Computed values

Bis(ethylbenzene)molybdenum adsorbed on β-Si3N4(0001) with 6.0 OH and 6.0 NH per nm² (1.50 nm² cell) was studied in r2SCAN+rVV10 (remark: not checked against measurements; the slab has a lower form), where its adsorption energy for molecular (undissociated) adsorption, negative if favourable equals -0.93 eV.
MoCl5 adsorbed on a full inhibitor layer of phenol (bound by phenol + OH* → C6H5O* + H2O; 4.1 per nm²) on amorphous SiO2 with 4.1 OH per nm² (1.45 nm² cell) was studied in HSE06-D3(BJ)//r2SCAN+rVV10 (remark: not checked against measurements; one patch of a glass that a learned potential made; the slab has a lower form), where its adsorption energy for molecular (undissociated) adsorption, negative if favourable equals -0.78 eV.
(cyclopentadienyl)tris(dimethylamido)zirconium adsorbed on a full inhibitor layer of (dimethylamino)trimethylsilane (bound by SiMe3(NMe2) + H* → SiC3H9* + C2H7N; 2.5 per nm²), less one molecule per cell, on amorphous HfO$_{2}$ surface with an OH density of 6.7 nm⁻² (supercell area of 1.19 nm²) was studied in optB88-vdW//r2SCAN+rVV10 (remark: not checked against measurements; one patch of a glass that a learned potential made), where its adsorption energy for molecular (undissociated) adsorption, negative if favourable equals -1.44 eV.
Within RPBE//r2SCAN+rVV10, bis(ethylcyclopentadienyl)ruthenium adsorbed on clean Cu(100) (supercell area of 1.01 nm²) (remark: not checked against measurements; crowded by its periodic images) is found to have an adsorption energy for molecular (undissociated) adsorption, negative if favourable of 0.62 eV.
MoO2Cl2 adsorbed on a full inhibitor layer of (dimethylamino)dimethyl(octyl)silane (bound by SiMe2(nOct)(NMe2) + H* → SiC10H23* + C2H7N; 2.7 per nm²) on amorphous Al2O3 with 7.2 OH per nm² (1.11 nm² cell) was studied in rev-vdW-DF2//r2SCAN+rVV10 (remark: not checked against measurements; one patch of a glass that a learned potential made; the slab has a lower form), where its adsorption energy for molecular (undissociated) adsorption, negative if favourable equals -0.58 eV.
Within r2SCAN+rVV10, (cyclopentadienyl)indium adsorbed on a full inhibitor layer of aniline (bound by aniline → C6H6N* + ½ H2; 4.5 per nm²), less one molecule per cell, on clean TiN (100) facet (supercell area of 1.78 nm²) (remark: not checked against measurements; its electronic state is in doubt) is found to have an adsorption energy for molecular (undissociated) adsorption, negative if favourable of -0.52 eV.
Within optB88-vdW//r2SCAN+rVV10, MoCl5 adsorbed on a full inhibitor layer of trimethoxy(propyl)silane (bound by Si(nPr)(OMe)3 + H* → SiC5H13O2* + CH4O; 2.0 per nm²) on a-WO$_{3}$ with 4.1 OH/nm² (W native oxide model) (supercell area of 1.46 nm²) (remark: not checked against measurements; one patch of a glass that a learned potential made) is found to have an adsorption energy for molecular (undissociated) adsorption, negative if favourable of -0.72 eV.
Bis(ethylcyclopentadienyl)ruthenium adsorbed on a full inhibitor layer of (dimethylamino)trimethylsilane (bound by SiMe3(NMe2) + H* → SiC3H9* + C2H7N; 2.3 per nm²), less one molecule per cell, on rutile SnO$_{2}$(110) with 4.7 nm⁻² terminal OH and 4.7 nm⁻² bridging OH (supercell area of 1.29 nm²) was studied in r2SCAN+rVV10 (remark: not checked against measurements; sensitive to the slab's thickness), where its adsorption energy for molecular (undissociated) adsorption, negative if favourable equals -0.99 eV.